harmonic transition-state theory on optB88-vdW//rev-vdW-DF2 run on dissociation of adsorbed cyclo[CH2CH2CH2CH2CH2] into cyclo[CH2CH2CH2CH2CH]* and H* on Al/Ru-terminated RuAl(110) (remark: the same calculation in rev-vdW-DF2 missed its lab check on barriers) finished: log10 kf(200 °C) in s⁻¹ = 5.5, log10 kf(300 °C) in s⁻¹ = 6.7, log10 kf(400 °C) in s⁻¹ = 7.6, 300 °C reverse rate constant per site at unit coverages, log10(k/s⁻¹) = 6.6, log₁₀ of the surface reaction probability per collision from the gas phase at 300 °C = -2.9
harmonic transition-state theory on rev-vdW-DF2 run on dissociation of adsorbed RhCl(PF3)2 into adsorbed Rh(PF3)2 and Cl on O-precovered Rh(111) (5.1 O atoms per nm²), simulation cell of 1.57 nm² in the surface plane (remark: this method missed its lab check on clean surfaces' barriers; the barrier may be too high, as the path starts above the reactants' lowest state; may be too fast, as any rise to the separated fragments isn't counted) finished: log10 kf(200 °C) in s⁻¹ = 8.4, log10 kf(300 °C) in s⁻¹ = 9.2, log10 kf(400 °C) in s⁻¹ = 9.8, common logarithm of the reaction probability per surface collision from the gas phase at 300 °C, layer blocking not included = 0.0
harmonic transition-state theory on RPBE//rev-vdW-DF2 run on the reaction Al(CH3)* → Al* + CH3* on Al-terminated NiAl(100) (remark: only an estimate, as no saddle converged) finished: log10 kf(200 °C) in s⁻¹ = 0.0, log10 kf(300 °C) in s⁻¹ = 2.0, log10 kf(400 °C) in s⁻¹ = 3.4, 300 °C reverse rate constant per site at unit coverages, log10(k/s⁻¹) = 2.5
harmonic transition-state theory on r2SCAN+rVV10//rev-vdW-DF2 run on dissociation of adsorbed RuCl2(CO)3 into adsorbed RuCl(CO)3 and Cl on Al-precovered Ru(0001) (13.8 Al atoms per nm²), simulation cell of 1.02 nm² in the surface plane (remark: the same calculation in rev-vdW-DF2 missed its lab check on clean surfaces' barriers; an adsorbed state may be short-lived; it may split as it lands; may be too fast, as any rise to the separated fragments isn't counted) finished: log10 kf(200 °C) in s⁻¹ = 11.8, log10 kf(300 °C) in s⁻¹ = 12.0, log10 kf(400 °C) in s⁻¹ = 12.1
harmonic transition-state theory on optB88-vdW//rev-vdW-DF2 run on reaction Al(CH3)(Cp)* → Al(CH3)* + (Cp)* on Al/Ir-terminated IrAl(110) (remark: the same calculation in rev-vdW-DF2 missed its lab check on barriers; an adsorbate's ring lies on the surface, and has nearly left its metal) finished: log10 kf(200 °C) in s⁻¹ = 9.6, log10 kf(300 °C) in s⁻¹ = 10.3, log10 kf(400 °C) in s⁻¹ = 10.7
harmonic transition-state theory on RPBE//rev-vdW-DF2 run on loss of the cyclic C(CH2)CHCHCHCH ligand from adsorbed Ir(cyclo-C(CH2)CHCHCHCH) to the Ir(211) surface, leaving Ir* (remark: an adsorbate's ring lies on the surface, and has nearly left its metal) finished: log10 kf(200 °C) in s⁻¹ = 0.8, log10 kf(300 °C) in s⁻¹ = 3.0, log10 kf(400 °C) in s⁻¹ = 4.5
harmonic transition-state theory on optB88-vdW//rev-vdW-DF2 run on dissociation step *CHCHCC → *C2H2 + *C2 on the (110) facet of CoSi2 terminated by both Co and Si (remark: the same calculation in rev-vdW-DF2 missed its lab check on barriers) finished: log10 kf(200 °C) in s⁻¹ = 1.9, log10 kf(300 °C) in s⁻¹ = 3.9, log10 kf(400 °C) in s⁻¹ = 5.3, 300 °C reverse rate constant per site at unit coverages, log10(k/s⁻¹) = 4.7
harmonic transition-state theory on RPBE//rev-vdW-DF2 run on SiH2I2* dissociation to SiHI2* and H* on Mo/Si-terminated t-MoSi2(110) (remark: it probably has a faster way to split) finished: log10 kf(200 °C) in s⁻¹ = 7.0, log10 kf(300 °C) in s⁻¹ = 8.1, log10 kf(400 °C) in s⁻¹ = 8.8, 300 °C reverse rate constant per site at unit coverages, log10(k/s⁻¹) = 7.7, log₁₀ of the surface reaction probability per collision from the gas phase at 300 °C = 0.0